Calculated properties

Y<sub>8</sub>Rh<sub>3</sub>Si<sub>8</sub> in Pm; r2SCAN; net magnetization 0.1 μB/atom
CdZnTe<sub>2</sub> in R3m; HSE06; calculated band gap 1.6 eV
NaBa2BiH2 in Pnma; r2SCAN; net magnetization 0.0 μB/atom
MnTcO<sub>3</sub> in R3c; r2SCAN+U; largest local moment 4.11 Bohr magnetons; magnetisation μ<sub>0M</sub> 0.00 T; magnetic energy difference ΔE = E<sub>other</sub> − E<sub>FM</sub> (lowest-energy other order) -166 meV per magnetic atom
Cu<sub>2</sub>BeSiTe<sub>4</sub> in I-42m; r2SCAN; formation energy per atom -0.2 eV per atom
potassium barium phosphate in I-4; PBE; density 3.44 g/cm^3; formation energy ΔE<sub>cp</sub> relative to the most competing phases 194 meV/atom; cohesive energy 5.13 eV per atom; vs experimental value: KBaPO4 (Pnma): density = 4.14 g/cm³ (Eu-doped)
MgZn<sub>2</sub>P<sub>2</sub> in I-42d; HSE06; calculated band gap 1.9 eV
NaCaY2F9 in P63; r2SCAN; formation energy per atom -4.2 eV per atom